Computed values

## yttrium oxytelluride (space group C2/c), temperature: 300
DFT (r2SCAN) results
κ$_L$ along the highest-κ direction at 300 K (r2SCAN, BTE): 6.83 W/m·K
isotope-pure κ$_{ph}$ at T = 300 K, averaged over directions (BTE, r2SCAN): 5.23 W/m·K
τ$_{4ph}$⁻¹/τ$_{tot}$⁻¹ for heat-carrying modes (r2SCAN-BTE, T = 300 K): 7.3 %
phonon MFP at 50% of cumulative κ$_L$ at 300 K from the Boltzmann transport equation with r2SCAN: 8.7 nm
phononic thermal conductivity κ$_{ph}$ parallel to the crystallographic a axis at 300 K from the BTE at the r2SCAN level: 2.81 W/m·K
BTE-calculated b-direction phonon thermal conductivity κ$_{ph}$ at 300 K in r2SCAN: 6.83 W/m·K

## Zr6MnTe2 (space group P-62m)
DFT (r2SCAN) results
E$_f$: -0.55 eV atom⁻¹

## Fe$_4$AlGe (space group C2/m), wavelength: 633, thickness: 10
r2SCAN, from the optical spectrum results
plasma frequency of the conduction electrons: 5.57 eV

## Gd5Te7 (space group C2/m)
Boltzmann equation in r2SCAN results
r2SCAN BTE coherent share of κ$_{lat}$ at 300 K: 10.37 %
mean relative phonon linewidth at 300 K (r2SCAN): 1.8 %